First-principles data

TaV2Ge2 (P4/mbm), +2% uniaxial strain along [100] by optPBE-vdW -> density of states within about 0.2 eV of the Fermi energy 0.778 states/eV per atom, E_strain -2.458 meV per atom, uniaxial stress (+ tensile, − compressive) 0.475 GPa
KScRu2O6 (P4/mmm) by vdW-DF-cx -> density of states within about 0.2 eV of the Fermi energy 0.611 states/eV per atom
Y2TiMoCSi2 (Cm) by r2SCAN+rVV10 -> density of states within about 0.2 eV of the Fermi energy 0.559 states/eV per atom
γ-CMo, -1% uniaxial deformation along [1-100] by DFT (LDA) -> density of states within about 0.2 eV of the Fermi energy 0.207 states/eV per atom, average band velocity magnitude at EF 5.792 10⁵ m/s, E_strain 2.114 meV per atom, uniaxial stress (+ tensile, − compressive) -6.438 GPa
CdAl7 (Fm-3m) by BLYP (remark: doubtful) -> density of states within about 0.2 eV of the Fermi energy 0.382 states/eV per atom
BiGaIn6 (P4/mmm), (100) in-plane biaxial strain of +1.5% by optPBE-vdW -> density of states within about 0.2 eV of the Fermi energy 0.459 states/eV per atom
As2La2Ni2SiSn (P4mm), (001) in-plane biaxial strain of +1% by rev-vdW-DF2 -> density of states within about 0.2 eV of the Fermi energy 0.630 states/eV per atom
Rh2V (I4/mmm) by DFT (PBEsol) -> density of states within about 0.2 eV of the Fermi energy 1.166 states/eV per atom, average band velocity magnitude at EF 3.971 10⁵ m/s, G_VRH 106.2 GPa, VRH Young's modulus 280.7 GPa, elastic stiffness coefficient c11 456.0 GPa, elastic stiffness coefficient c12 112.3 GPa
HfTa4 (Fmmm) by DFT (PBEsol) -> density of states within about 0.2 eV of the Fermi energy 1.445 states/eV per atom
AlCa2Ir2 (Immm), -0.75% uniaxial deformation along [001] by vdW-DF-C09 -> density of states within about 0.2 eV of the Fermi energy 0.418 states/eV per atom
D019 MoCo3 (P63/mmc) by DFT (r2SCAN) -> density of states within about 0.2 eV of the Fermi energy 0.638 states/eV per atom, spin polarization near EF 19.22 %, max. atomic spin moment ms 0.810 μ_B
Ag2YAsO4 (P2/m) by DFT (LDA) -> density of states within about 0.2 eV of the Fermi energy 0.073 states/eV per atom
Al2Fe2PdRhZr2 (P-4m2), keeping the Ti2Fe2RhPdAl2 lattice by hybrid DFT (HSE06) -> density of states within about 0.2 eV of the Fermi energy 0.293 states/eV per atom
Co2Cu2Fe3 (C2/m), keeping the Ru3Cu2Co2 lattice by DFT (LDA) -> density of states within about 0.2 eV of the Fermi energy 1.022 states/eV per atom, spin polarization near EF -63.47 %, max. atomic spin moment ms 2.604 μ_B
anti-CdCl2-type CY2, (10-10) in-plane biaxial strain of -0.75% by BEEF-vdW -> density of states within about 0.2 eV of the Fermi energy 0.901 states/eV per atom, average band velocity magnitude at EF 2.108 10⁵ m/s, E_strain 1.070 meV per atom, average in-plane stress (tensile positive) -1.009 GPa
Cu4Pd5 (I4/mmm), +2% (100) biaxial strain, out-of-plane dimension fixed by DFT (LDA) -> density of states within about 0.2 eV of the Fermi energy 0.805 states/eV per atom
Cd2SeTe (P4/nmm), +3% uniaxial deformation along [100] by hybrid DFT (HSE06) -> density of states within about 0.2 eV of the Fermi energy 0.110 states/eV per atom
AlC2InNb4 (P-6m2), keeping the V4InAlC2 lattice by hybrid DFT (HSE06) -> density of states within about 0.2 eV of the Fermi energy 0.280 states/eV per atom
CoHf3SSeTi3 (P-6) by DFT (r2SCAN) -> density of states within about 0.2 eV of the Fermi energy 0.546 states/eV per atom, G_VRH 85.44 GPa, VRH Young's modulus 215.8 GPa, elastic stiffness coefficient c11 249.6 GPa, elastic stiffness coefficient c12 93.45 GPa, elastic stiffness coefficient c13 107.2 GPa
Ag3Cu4Sn3 (P3m1) by DFT (LDA) (remark: doubtful) -> density of states within about 0.2 eV of the Fermi energy 0.368 states/eV per atom
BaPd2Sb2 (I4/mmm), +3.6% uniaxial deformation along [100] by DFT (r2SCAN) -> density of states within about 0.2 eV of the Fermi energy 0.410 states/eV per atom, E_strain 9.496 meV per atom, uniaxial stress (+ tensile, − compressive) 3.390 GPa
C3N2Ti3V2 (I4/mmm) by DFT (r2SCAN) -> density of states within about 0.2 eV of the Fermi energy 0.431 states/eV per atom
O6YZn2 (P-31m) by TPSS (remark: doubtful: the cells may be in different spin or electronic states, so their differences needn't come from the stated change) -> density of states within about 0.2 eV of the Fermi energy 1.358 states/eV per atom
Mg2Pu (Fd-3m) by DFT (r2SCAN) -> density of states within about 0.2 eV of the Fermi energy 1.760 states/eV per atom, spin polarization near EF 50.31 %, max. atomic spin moment ms 5.619 μ_B
As2CuSb (I-42d), +3% (001) biaxial strain, out-of-plane dimension fixed by DFT (PBEsol) -> density of states within about 0.2 eV of the Fermi energy 0.184 states/eV per atom, E_strain 18.32 meV per atom, average in-plane stress (tensile positive) 3.879 GPa
AlMnNbRh (F-43m) by DFT (PBEsol) -> density of states within about 0.2 eV of the Fermi energy 0.088 states/eV per atom, G_VRH 107.1 GPa, VRH Young's modulus 277.6 GPa, elastic stiffness coefficient c11 377.4 GPa, elastic stiffness coefficient c12 151.0 GPa, elastic stiffness coefficient c44 103.2 GPa
Hf7In (Cmmm), pressurized to 3 GPa by WC -> density of states within about 0.2 eV of the Fermi energy 1.113 states/eV per atom
MnPt7Si2 (I4/mmm) by DFT (r2SCAN) -> density of states within about 0.2 eV of the Fermi energy 0.406 states/eV per atom, spin polarization near EF -4.84 %, max. atomic spin moment ms 4.089 μ_B
hexagonal FeGe (P6/mmm), +3% [0001] uniaxial strain, lateral dimensions fixed by DFT (PBEsol) -> density of states within about 0.2 eV of the Fermi energy 0.763 states/eV per atom, spin polarization near EF -52.18 %, max. atomic spin moment ms 1.412 μ_B, E_strain 10.59 meV per atom, uniaxial stress (+ tensile, − compressive) 7.944 GPa [experiment: unstrained FeGe (hexagonal, P6/mmm): ordered moment = 1.67 μB (for Fe, 4.2 K)]
In5Lu4Sc (P4/mmm) by DFT (r2SCAN) -> density of states within about 0.2 eV of the Fermi energy 0.711 states/eV per atom
Mo5NbTi (Fmm2), +1% [010] uniaxial strain, lateral dimensions fixed by DFT (PBEsol) -> density of states within about 0.2 eV of the Fermi energy 0.822 states/eV per atom, E_strain 1.491 meV per atom, uniaxial stress (+ tensile, − compressive) 3.483 GPa
Co3Hf2Mn (R-3m) by OFR2 -> density of states within about 0.2 eV of the Fermi energy 1.093 states/eV per atom, spin polarization near EF -3.51 %, max. atomic spin moment ms 2.307 μ_B